Computed values

Crystal & Space group & System & Theory & Remark & Result \\
\hline
Ta2NbWCo12 & I4/mmm & - & GGA-PBEsol & - & density of states within about 0.4 eV of the Fermi level 0.975 states/eV per atom \\
CdFeTe2 & P-4m2 & +1% biaxial strain in the (001) plane & GGA-PBE & doubtful & density of states within about 0.4 eV of the Fermi level 0.692 states/eV per atom \\
ReMoO₆ & P2₁/m, monoclinic & sheared by +4.5% between the [001] and [010] axes & GGA-PBE & - & density of states within about 0.4 eV of the Fermi level 0.177 states/eV per atom; energy relative to the unstrained cell 16.16 meV/atom; shear stress 8.244 GPa \\
ordered W₀.₂₅Mo₀.₇₅Se₂ & Pm, monoclinic & - & LDA+SOC & - & density of states within about 0.4 eV of the Fermi level 0.291 states/eV per atom \\